Relaxed structures from a DFT study of WC (P-6m2); WC-type structure, in hydrostatic tension

They can include metastable forms, forms that only their symmetry keeps from distorting, and reference structures, such as a clean host or a free molecule. Many lattices were held, and may come from another functional.

The crystal (WC), relaxed in r2SCAN with its hydrostatic tensile strain held at 0.8%:
{"group": "P-6m2", "cell": {"a": 2.937, "c": 2.854}, "sites": [["C", "1d", "1/3", "2/3", 0.5], ["W", "1a", 0, 0, 0]]}

The crystal (WC), relaxed in r2SCAN with its hydrostatic tensile strain held at 2%:
{"group": "P-6m2", "cell": {"a": 2.975, "c": 2.882}, "sites": [["C", "1d", "1/3", "2/3", 0.5], ["W", "1a", 0, 0, 0]]}

The crystal (WC), relaxed in r2SCAN with its hydrostatic tensile strain held at 4%:
{"group": "P-6m2", "cell": {"a": 3.039, "c": 2.928}, "sites": [["C", "1d", "1/3", "2/3", 0.5], ["W", "1a", 0, 0, 0]]}

The crystal (WC), relaxed in r2SCAN with its hydrostatic tensile strain held at 6%:
{"group": "P-6m2", "cell": {"a": 3.103, "c": 2.973}, "sites": [["C", "1d", "1/3", "2/3", 0.5], ["W", "1a", 0, 0, 0]]}

The crystal (WC), relaxed in r2SCAN with its hydrostatic tensile strain held at 8%:
{"group": "P-6m2", "cell": {"a": 3.168, "c": 3.017}, "sites": [["C", "1d", "1/3", "2/3", 0.5], ["W", "1a", 0, 0, 0]]}

The crystal (WC), relaxed in r2SCAN with its hydrostatic tensile strain held at 10%:
{"group": "P-6m2", "cell": {"a": 3.233, "c": 3.06}, "sites": [["C", "1d", "1/3", "2/3", 0.5], ["W", "1a", 0, 0, 0]]}

The crystal (WC), relaxed in r2SCAN with its hydrostatic tensile strain held at 12%:
{"group": "P-6m2", "cell": {"a": 3.299, "c": 3.102}, "sites": [["C", "1d", "1/3", "2/3", 0.5], ["W", "1a", 0, 0, 0]]}

The crystal (WC), relaxed in r2SCAN with its hydrostatic tensile strain held at 14%:
{"group": "P-6m2", "cell": {"a": 3.365, "c": 3.143}, "sites": [["C", "1d", "1/3", "2/3", 0.5], ["W", "1a", 0, 0, 0]]}

The crystal (WC), relaxed in r2SCAN with its hydrostatic tensile strain held at 18%:
{"group": "P-6m2", "cell": {"a": 3.501, "c": 3.22}, "sites": [["C", "1d", "1/3", "2/3", 0.5], ["W", "1a", 0, 0, 0]]}

The crystal (WC), relaxed in r2SCAN with its hydrostatic tensile strain held at 20%:
{"group": "P-6m2", "cell": {"a": 3.57, "c": 3.255}, "sites": [["C", "1d", "1/3", "2/3", 0.5], ["W", "1a", 0, 0, 0]]}

The crystal (WC), relaxed in r2SCAN with its hydrostatic tensile strain held at 16%:
{"group": "P-6m2", "cell": {"a": 3.433, "c": 3.181}, "sites": [["C", "1d", "1/3", "2/3", 0.5], ["W", "1a", 0, 0, 0]]}

The crystal (WC), relaxed in PBEsol with its hydrostatic tensile strain held at 0.8%:
{"group": "P-6m2", "cell": {"a": 2.925, "c": 2.846}, "sites": [["C", "1d", "1/3", "2/3", 0.5], ["W", "1a", 0, 0, 0]]}

The crystal (WC), relaxed in PBEsol with its hydrostatic tensile strain held at 2%:
{"group": "P-6m2", "cell": {"a": 2.963, "c": 2.874}, "sites": [["C", "1d", "1/3", "2/3", 0.5], ["W", "1a", 0, 0, 0]]}

The crystal (WC), relaxed in PBEsol with its hydrostatic tensile strain held at 4%:
{"group": "P-6m2", "cell": {"a": 3.027, "c": 2.919}, "sites": [["C", "1d", "1/3", "2/3", 0.5], ["W", "1a", 0, 0, 0]]}

The crystal (WC), relaxed in PBEsol with its hydrostatic tensile strain held at 6%:
{"group": "P-6m2", "cell": {"a": 3.091, "c": 2.964}, "sites": [["C", "1d", "1/3", "2/3", 0.5], ["W", "1a", 0, 0, 0]]}

The crystal (WC), relaxed in PBEsol with its hydrostatic tensile strain held at 8%:
{"group": "P-6m2", "cell": {"a": 3.155, "c": 3.007}, "sites": [["C", "1d", "1/3", "2/3", 0.5], ["W", "1a", 0, 0, 0]]}

The crystal (WC), relaxed in PBEsol with its hydrostatic tensile strain held at 10%:
{"group": "P-6m2", "cell": {"a": 3.221, "c": 3.05}, "sites": [["C", "1d", "1/3", "2/3", 0.5], ["W", "1a", 0, 0, 0]]}

The crystal (WC), relaxed in PBEsol with its hydrostatic tensile strain held at 12%:
{"group": "P-6m2", "cell": {"a": 3.287, "c": 3.091}, "sites": [["C", "1d", "1/3", "2/3", 0.5], ["W", "1a", 0, 0, 0]]}

The crystal (WC), relaxed in PBEsol with its hydrostatic tensile strain held at 14%:
{"group": "P-6m2", "cell": {"a": 3.353, "c": 3.131}, "sites": [["C", "1d", "1/3", "2/3", 0.5], ["W", "1a", 0, 0, 0]]}

The crystal (WC), relaxed in PBEsol with its hydrostatic tensile strain held at 18%:
{"group": "P-6m2", "cell": {"a": 3.489, "c": 3.205}, "sites": [["C", "1d", "1/3", "2/3", 0.5], ["W", "1a", 0, 0, 0]]}

The crystal (WC), relaxed in PBEsol with its hydrostatic tensile strain held at 20%:
{"group": "P-6m2", "cell": {"a": 3.558, "c": 3.24}, "sites": [["C", "1d", "1/3", "2/3", 0.5], ["W", "1a", 0, 0, 0]]}

The crystal (WC), relaxed in PBEsol with its hydrostatic tensile strain held at 16%:
{"group": "P-6m2", "cell": {"a": 3.421, "c": 3.168}, "sites": [["C", "1d", "1/3", "2/3", 0.5], ["W", "1a", 0, 0, 0]]}

The crystal (WC), relaxed in RPBE with its hydrostatic tensile strain held at 0.8%:
{"group": "P-6m2", "cell": {"a": 2.959, "c": 2.876}, "sites": [["C", "1d", "1/3", "2/3", 0.5], ["W", "1a", 0, 0, 0]]}

The crystal (WC), relaxed in RPBE with its hydrostatic tensile strain held at 2%:
{"group": "P-6m2", "cell": {"a": 2.997, "c": 2.904}, "sites": [["C", "1d", "1/3", "2/3", 0.5], ["W", "1a", 0, 0, 0]]}

The crystal (WC), relaxed in RPBE with its hydrostatic tensile strain held at 4%:
{"group": "P-6m2", "cell": {"a": 3.062, "c": 2.95}, "sites": [["C", "1d", "1/3", "2/3", 0.5], ["W", "1a", 0, 0, 0]]}

The crystal (WC), relaxed in RPBE with its hydrostatic tensile strain held at 6%:
{"group": "P-6m2", "cell": {"a": 3.127, "c": 2.995}, "sites": [["C", "1d", "1/3", "2/3", 0.5], ["W", "1a", 0, 0, 0]]}

The crystal (WC), relaxed in RPBE with its hydrostatic tensile strain held at 8%:
{"group": "P-6m2", "cell": {"a": 3.192, "c": 3.039}, "sites": [["C", "1d", "1/3", "2/3", 0.5], ["W", "1a", 0, 0, 0]]}

The crystal (WC), relaxed in RPBE with its hydrostatic tensile strain held at 10%:
{"group": "P-6m2", "cell": {"a": 3.258, "c": 3.082}, "sites": [["C", "1d", "1/3", "2/3", 0.5], ["W", "1a", 0, 0, 0]]}

The crystal (WC), relaxed in RPBE with its hydrostatic tensile strain held at 12%:
{"group": "P-6m2", "cell": {"a": 3.324, "c": 3.124}, "sites": [["C", "1d", "1/3", "2/3", 0.5], ["W", "1a", 0, 0, 0]]}

The crystal (WC), relaxed in RPBE with its hydrostatic tensile strain held at 14%:
{"group": "P-6m2", "cell": {"a": 3.392, "c": 3.164}, "sites": [["C", "1d", "1/3", "2/3", 0.5], ["W", "1a", 0, 0, 0]]}

The crystal (WC), relaxed in RPBE with its hydrostatic tensile strain held at 18%:
{"group": "P-6m2", "cell": {"a": 3.529, "c": 3.24}, "sites": [["C", "1d", "1/3", "2/3", 0.5], ["W", "1a", 0, 0, 0]]}

The crystal (WC), relaxed in RPBE with its hydrostatic tensile strain held at 20%:
{"group": "P-6m2", "cell": {"a": 3.599, "c": 3.275}, "sites": [["C", "1d", "1/3", "2/3", 0.5], ["W", "1a", 0, 0, 0]]}

The crystal (WC), relaxed in RPBE with its hydrostatic tensile strain held at 16%:
{"group": "P-6m2", "cell": {"a": 3.46, "c": 3.202}, "sites": [["C", "1d", "1/3", "2/3", 0.5], ["W", "1a", 0, 0, 0]]}
